| compound | space group | system | theory | remark | result |
|---|---|---|---|---|---|
| TaZr3 | Pmm2 | - | SOGGA | - | atomic volume 20.9 A^3/atom |
| Ca2Cl3O2 | C2/m | uniaxial ε_[100] = -3%, ε_⊥ = 0 | PBEsol | without LO-TO splitting | highest phonon wavenumber at q = 0 (without LO–TO splitting) 1142 cm^-1 |
| InSbO3 | R3m | at 1.5 GPa | HSE06 | - | computed E_g 4.41 eV |
| AsGa3InNP2 | Pmm2 | - | PET-OMAD-S (machine-learned potential) | - | atomic volume 19.4 A^3/atom |
| Cu3In2Te2 | R-3m | - | HSE06 | doubtful: it includes the strain energy of another functional's geometry | E_form -0.09 eV atom⁻¹ |
| In2Rh2Sn | P-3m1 | -3% equibiaxial strain in (0001) | PBEsol | doubtful | E(ε) − E(0) 25.72 meV atom⁻¹ |
| Be2CuInTe4 | I-42m | - | PBEsol | without LO-TO splitting | highest phonon wavenumber at q = 0 (without LO–TO splitting) 457 cm^-1 |
| Ca3Mg3N4 | C2 | - | r²SCAN+D4 | doubtful | harmonic average of the effective mass of holes over crystal directions 0.872 m_e |